First-principles data

Compound	System	Theory	Remark	Harmonic vibrational frequency [cm-1]
α-cristobalite SiO2(101) surface with 4.9 single silanol groups per nm²	band of the O-H stretch of OH bonded to Si (one mode per cell) at the reacting site after the step O-HfCl3* + NH3 → O-HfCl2(NH2)* + HCl (earlier: HfCl4 binds at O-H and loses Cl as HCl), cell area 1.6 nm²	PBEsol	such values missed their lab check in r2SCAN+rVV10; the product may have lower forms	3636